First-principles data

1. Ag2PdO2 (Immm): DFT (r2SCAN) me* 0.57 m_0
2. NaBi(SeO4)2 (C2/m): DFT (r2SCAN) me* 0.70 m_0
3. Ag2SnGeSe4 (Pmn21): r2SCAN+rVV10 me* 0.35 m_0
4. CsK2CaBr5 (Immm): r2SCAN+rVV10 me* 0.41 m_0
5. rubidium lithium thorium sulfide (Rb2Li2ThS4) (C2/m, #12): r2SCAN+rVV10 me* 0.99 m_0
6. zinc tin fluoride (ZnSnF6) (Fm-3m, #225): DFT (r2SCAN) me* 0.47 m_0
7. cobalt arsenide (CoAs2) (Pbca, #61): DFT (r2SCAN) me* 1.40 m_0
8. TiSn7O16 (Immm): DFT (r2SCAN) me* 0.28 m_0
9. NaBa3Ir2O9 (P63/mmc): DFT (r2SCAN) me* 10.00 m_0
10. HgHF3 (P2_1/c, #14): DFT (r2SCAN) me* 0.44 m_0
11. Li5PS4F2 (Amm2, #38): DFT (r2SCAN) me* 0.74 m_0
12. CH5N7O3 (C2/c, #15): r2SCAN+rVV10 me* 6.70 m_0
13. C15H14N4O (P2_1, #4): r2SCAN+rVV10 me* 5.80 m_0
14. Rb2BaIrO5 (Immm): DFT (r2SCAN) me* 2.60 m_0
15. K2LaPuSe4 (P2/m): r2SCAN+rVV10 me* 11.00 m_0
16. terbium indium sulfide (Tb3In5S12) (P2_1/m, #11): DFT (r2SCAN) me* 0.85 m_0